We ran GGA-PBEsol on La$_4$ZnIn (P4/mmm) and found that its average DOS within approximately ±0.2 eV of the Fermi level is 1.289 states/eV per atom, its VRH shear modulus G is 15.36 GPa, its Hill-averaged Young's modulus is 40.32 GPa, its elastic stiffness coefficient c$_{11}$ is 56.74 GPa, its elastic stiffness coefficient c$_{12}$ is 37.68 GPa and its elastic stiffness coefficient c$_{13}$ is 29.90 GPa. We ran AM05 on Hf$_2$ZnN (P6$_3$/mmc) and found that its average DOS within approximately ±0.2 eV of the Fermi level is 0.385 states/eV per atom. When ZnMoN$_2$ (P6$_3$mc) ((10-10)-plane biaxial strain: +2%) is calculated with GGA-PBEsol, the average DOS within approximately ±0.2 eV of the Fermi level is 0.049 states/eV per atom, the energy relative to the unstrained structure is 14.49 meV per atom and the mean in-plane normal stress in the tension-positive convention is 10.75 GPa. When CGeSi$_3$ (R3m) is calculated with HSE06 hybrid DFT, the average DOS within approximately ±0.2 eV of the Fermi level is 0.057 states/eV per atom. We ran SCAN+rVV10 on CaFe2Si2 (I4/mmm) (+2% uniaxial strain along [100]) and found that its average DOS within approximately ±0.2 eV of the Fermi level is 0.413 states/eV per atom, its spin polarisation near the Fermi level is 49.51 %, its maximum spin magnetic moment on a single atom is 2.166 Bohr magnetons, its energy relative to the unstrained structure is 2.817 meV per atom and its σ$_{uniaxial}$ (tensile > 0) is 1.554 GPa. When RhB (P-6m2) is calculated with HSE06 hybrid DFT, the average DOS within approximately ±0.2 eV of the Fermi level is 0.187 states/eV per atom and the average band velocity magnitude at E$_F$ is 5.326 10⁵ m/s. When TaVMo$_2$ (C2/m) is calculated with GGA-PBEsol, the average DOS within approximately ±0.2 eV of the Fermi level is 0.813 states/eV per atom, the average band velocity magnitude at E$_F$ is 5.436 10⁵ m/s, the VRH shear modulus G is 86.16 GPa, the Hill-averaged Young's modulus is 230.9 GPa, the intraband plasma frequency ω$_p$ (isotropic average) is 7.555 eV and the orientationally averaged ρλ figure of merit is 6.262 10⁻¹⁶ Ω m². We ran r²SCAN-L on FeB-type hafnium monosilicide (at 7.5 GPa) and found that its average DOS within approximately ±0.2 eV of the Fermi level is 0.211 states/eV per atom. We ran HSE06 hybrid DFT on BaGa$_3$In (I4mm) (lattice fixed to that of BaGa$_3$Al) and found that its average DOS within approximately ±0.2 eV of the Fermi level is 0.239 states/eV per atom. We ran HISS+SOC on GaB3N3As (R3m) (on the lattice of AlB3N3As) and found that its average DOS within approximately ±0.2 eV of the Fermi level is 0.039 states/eV per atom. We ran HSEsol on NbWSSe$_3$ (P3m1) ((0001)-plane biaxial strain: +1.6%) and found that its average DOS within approximately ±0.2 eV of the Fermi level is 0.414 states/eV per atom. When BaRh$_3$Sn$_2$ (P6/mmm) is calculated with GGA-PBEsol (remark: doubtful: the k-mesh, or the interpolation on it, may be too coarse), the average DOS within approximately ±0.2 eV of the Fermi level is 0.329 states/eV per atom. We ran DFT-LDA on Be$_5$Co (F-43m) and found that its average DOS within approximately ±0.2 eV of the Fermi level is 0.437 states/eV per atom. We ran rev-vdW-DF2 on hexagonal niobium diboride and found that its average DOS within approximately ±0.2 eV of the Fermi level is 0.349 states/eV per atom and its average band velocity magnitude at E$_F$ is 8.174 10⁵ m/s. We ran WC on La$_3$Al (I4/mmm) and found that its average DOS within approximately ±0.2 eV of the Fermi level is 1.235 states/eV per atom and its average band velocity magnitude at E$_F$ is 3.883 10⁵ m/s. When Sc3ZnAl3Ge2 (P-62m) is calculated with HSE06 hybrid DFT, the average DOS within approximately ±0.2 eV of the Fermi level is 0.345 states/eV per atom. When Ga2NP (R3m) (+2% uniaxial strain along [1-100], other dimensions held) is calculated with r2SCAN meta-GGA, the average DOS within approximately ±0.2 eV of the Fermi level is 0.058 states/eV per atom, the energy relative to the unstrained structure is 3.672 meV per atom and the σ$_{uniaxial}$ (tensile > 0) is 3.713 GPa. We ran SOGGA on ZrAgGa$_2$ (P4/mmm) and found that its average DOS within approximately ±0.2 eV of the Fermi level is 0.348 states/eV per atom and its average band velocity magnitude at E$_F$ is 6.394 10⁵ m/s. We ran MS-PBEl on BaMgAu$_2$Ga (I-4m2) and found that its average DOS within approximately ±0.2 eV of the Fermi level is 0.518 states/eV per atom. When CrMn$_2$Ga (Fm-3m) ((001)-plane biaxial strain: +2.4%) is calculated with SOGGA (remark: doubtful), the average DOS within approximately ±0.2 eV of the Fermi level is 0.858 states/eV per atom, the average band velocity magnitude at E$_F$ is 1.910 10⁵ m/s, the spin polarisation near the Fermi level is -82.26 %, the maximum spin magnetic moment on a single atom is 1.063 Bohr magnetons, the energy relative to the unstrained structure is 11.50 meV per atom and the mean in-plane normal stress in the tension-positive convention is 6.505 GPa. We ran r2SCAN meta-GGA on VNb$_2$CN$_2$ (Amm2) and found that its average DOS within approximately ±0.2 eV of the Fermi level is 0.496 states/eV per atom, its intraband plasma frequency ω$_p$ (isotropic average) is 3.350 eV and its orientationally averaged ρλ figure of merit is 14.19 10⁻¹⁶ Ω m². When Sr$_6$AlFeO$_2$ (Fm-3m) (uniaxial strain ∥ [111]: -1.5%) is calculated with optB88-vdW+U, the average DOS within approximately ±0.2 eV of the Fermi level is 1.213 states/eV per atom, the spin polarisation near the Fermi level is -62.24 % and the maximum spin magnetic moment on a single atom is 3.551 Bohr magnetons. When TiCuGe (P4/nmm) (lattice fixed to that of ZrCuGe) is calculated with optB88-vdW, the average DOS within approximately ±0.2 eV of the Fermi level is 0.626 states/eV per atom. We ran HISS on Y$_2$AlSi$_2$ (Immm) ((001)-plane biaxial strain: +0.5%) and found that its average DOS within approximately ±0.2 eV of the Fermi level is 0.350 states/eV per atom, its energy relative to the unstrained structure is 0.611 meV per atom and its mean in-plane normal stress in the tension-positive convention is 0.918 GPa. When MgAg$_3$ (P6$_3$/mmc) (lattice fixed to that of PdAg$_3$) is calculated with GGA-PBEsol, the average DOS within approximately ±0.2 eV of the Fermi level is 0.256 states/eV per atom. We ran WC on ZnSiAs2 (R3m) (-1% biaxial strain in the (11-20) plane) and found that its average DOS within approximately ±0.2 eV of the Fermi level is 0.143 states/eV per atom. We ran r2SCAN meta-GGA on TiNbAu (P4/nmm) (+1.6% uniaxial strain along [100]) and found that its average DOS within approximately ±0.2 eV of the Fermi level is 0.862 states/eV per atom, its energy relative to the unstrained structure is 1.488 meV per atom and its σ$_{uniaxial}$ (tensile > 0) is 1.973 GPa. We ran PBEsol+SOC on trigonal BaSi2 (P-3m1) (at 1 GPa) and found that its average DOS within approximately ±0.2 eV of the Fermi level is 0.341 states/eV per atom and its average band velocity magnitude at E$_F$ is 5.589 10⁵ m/s. When CaZr$_2$Pt$_2$ (I4/mmm) is calculated with DFT-LDA, the average DOS within approximately ±0.2 eV of the Fermi level is 0.510 states/eV per atom. When Nb$_3$N$_2$ (R-3c) is calculated with LDA (VWN), the average DOS within approximately ±0.2 eV of the Fermi level is 0.524 states/eV per atom. We ran LAK on Co2HfSi2 (I4/mmm) and found that its average DOS within approximately ±0.2 eV of the Fermi level is 0.386 states/eV per atom. When LaAu (Cmcm) is calculated with HISS+SOC, the average DOS within approximately ±0.2 eV of the Fermi level is 0.532 states/eV per atom and the average band velocity magnitude at E$_F$ is 4.810 10⁵ m/s.